Simulation summary

Within DFT (r2SCAN), CsAg$_{2}$Te$_{2}$ (Pnma, orthorhombic) is found to have an E$_{f}$ of -0.5 eV per atom.
Rh$_{3}$Ge$_{2}$ (P$\bar{3}$m1, trigonal) was studied in DFT (r2SCAN), where its ρ$_{calc}$ equals 10.05 g/cm^3, its energy relative to competing phases equals -12 meV atom⁻¹, its cohesive energy E$_{c}$ equals 5.32 eV per atom and its density of states at the Fermi level equals 0.27 per eV per atom.
The (111) surface of BaPdPtTlIn (P4/nmm, tetragonal) was studied in DFT (r2SCAN), where its workfunction equals 3.3 eV.
Tl$_{2}$ZrO$_{3}$ (Cmcm, orthorhombic) was studied in the study of doping limits (r2SCAN, against HSE06's band edges), where its E$_{F}$ − E$_{V}$ at the p-type doping limit equals 0.46 eV.
Within hybrid DFT (HSE06), Zn3BeO4 (Pmn21) is found to have an E$_{f}$ of -1.8 eV per atom.
Within DFT (r2SCAN), Tc$_{3}$P (C2/m, monoclinic) is found to have an energy relative to competing phases of 30 meV atom⁻¹ and a density of states at the Fermi level of 0.56 per eV per atom.
The (0001) surface of Mg$_{4}$W$_{3}$Mo$_{2}$N$_{10}$H$_{2}$ (P6$_{3}$/mmc, hexagonal) was studied in r2SCAN+rVV10, where its IE (semilocal DFT) equals 1.42 eV and its CBM depth below vacuum (semi-local functional) equals 0.83 eV.
Within r2SCAN+rVV10, Ag$_{3}$SF (C2/c, monoclinic) is found to have a magnetic moment per atom of 0.0 μ_B/atom.
Within r2SCAN, against HSE06's band edges, the Ge$_\text{As}$ defect in bismuth orthoarsenate (BiAsO$_{4}$) (I4$_{1}$/amd, tetragonal) is found to have a dopant acceptor level above the VBM of 0.57 eV and an energy separation between the deepest defect level and the nearest band edge of 0.57 eV.
PbSiO$_{4}$ (I4$_{1}$/amd, tetragonal) was studied in G0W0@r2SCAN (with r2SCAN's spin-orbit coupling added), where its minimum vertical band gap from one-shot GW with spin-orbit coupling equals 2.16 eV and its calculated energy difference between the lowest direct and fundamental quasiparticle gaps (G₀W₀ including spin–orbit coupling) equals 0.00 eV.
Within r2SCAN+rVV10, the (310) surface of aluminum orthoarsenate (AlAsO$_{4}$) (I4$_{1}$md, tetragonal) is found to have a surface formation energy of 1.6 J/m².
The (01-1) surface of Cu(HSO4)2 (P-1) was studied in r2SCAN+U+rVV10, where its IP equals 8.4 eV.
LaYO2(CN2) (P2/m) was studied in hybrid DFT (HSE06), where its calculated energy gap equals 5.0 eV.
Within DFT (r2SCAN), KAuO (I4/mmm) is found to have an E$_{f}$ of -1.0 eV per atom.
Sc$_{5}$GeS$_{4}$ (I4/m, tetragonal) was studied in DFT (r2SCAN), where its magnetic moment per atom equals 0.0 μ_B/atom.
The (016) surface of Mg$_{2}$Cd$_{5}$Sb$_{2}$Te$_{4}$ (C2/c, monoclinic) was studied in r2SCAN+rVV10 (remark: perhaps lowered by a distortion), where its surface formation energy equals 0.4 J/m².